Calculations on YAl3Hf2N4 (Cm, No. 8) with rVV10 (remark: doubtful: two programs disagree under rVV10) yield an energy of mixing from Al2HfN2 and Y2HfN2 in the R-3m structure of 60.47 meV/atom.